Simulation summary

Compound; Symmetry; System; Functional; Computed band gap [eV]
ordered Hf0.5Zr0.5S2; #10; ε = -3% along [010], all other strain components zero; CAM-B3LYP; 4.09
ordered Mo0.4W0.6C; #38; -; r2SCAN; 0.00
Lu4S2TeSeH4; #12; -; DD-r2SCANH; 2.94
Ga3RhZr3Ge2; #189; -; HSEsol+SOC; 0.00